| crystal | symmetry | case | functional | remark | energy of formation [eV] |
|---|---|---|---|---|---|
| FeTi4Zn | P4/mmm, no. 123 | neutral iron vacancy, 24-atom simulation cell, with respect to the elemental phases | TM | doubtful: it includes the strain energy of another functional's geometry | 1.84 |
| Tl2Cu2HfSe4 | C2/m | neutral Tl vacancy, 27-atom cell, from the pure elements | r²SCAN | - | 0.61 |
| GeHf2O8Ti | P2, no. 3 | neutral germanium-on-hafnium antisite (site 2 of 2), 36-atom simulation cell, with respect to the elemental phases | GGA-PBEsol | doubtful: two programs disagree under PBEsol | 5.76 |
| AlIn2Zr3 | P4/mmm, no. 123 | neutral hydrogen interstitial, 24-atom simulation cell, with respect to the elemental phases | HSE | doubtful: it includes the strain energy of another functional's geometry | -0.09 |